First-principles data

low-cristobalite SiO2(101) carrying 4.9 single (Q³) SiOH groups per 100 Å², reaction O-Al(NMe2)2* + NH3 → O-Al(NH2)(NMe2)* + HNMe2 (co-reactant's ligand exchange; following O-H* + Al(NMe2)3 → O-Al(NMe2)2* + HNMe2; the grafted Al is bonded to one O and one OH of the surface), 1.63 nm² cell
functional: HSE06-D3(BJ)//r²SCAN+rVV10
remark: not checked against measurements; includes a rearrangement of the surface
pre-reaction adsorption energy (negative = energetically favorable): -0.95 eV

monoclinic HfO2 (space group P21/c), vanadium (V, which isn't a vacancy) on Hf's site, charge -1, spin 1, about C1 symmetry, nucleus: O with 3 Hf at 2.12 to 2.18 Å and 1 V at 2.30 Å, 2.3 Å from the atom with the most spin
functional: hybrid DFT (HSE06)
¹⁷O A_iso: 1.47 MHz
¹⁷O dipolar hyperfine coupling T (A∥ = a_iso + 2T): 0.81 MHz
nuclear quadrupole coupling constant of ¹⁷O: -0.50 MHz
EFG asymmetry parameter η: 0.34
Voronoi spin population of the atom: 0.000 electrons
s-orbital spin population in the atom's PAW sphere: -0.001 electrons